| formula | theory | remark | upper bound on log10(k∞/cm³ molecule⁻¹ s⁻¹) at 100 °C | upper bound on log10(k∞/cm³ molecule⁻¹ s⁻¹) at 200 °C | upper bound on log10(k∞/cm³ molecule⁻¹ s⁻¹) at 300 °C | upper bound on log10(k∞/cm³ molecule⁻¹ s⁻¹) at 400 °C |
|---|---|---|---|---|---|---|
| the gas-phase abstraction Al(CH3)3 + Br → Al(CH2)(CH3)2 + HBr | collision-limit rate theory on ωB97M-V//ωB97X-D3(BJ) | no saddle was found, and the real rate may be far lower; the pair may be trapped as a complex | -15.1 | -13.4 | -12.3 | -11.5 |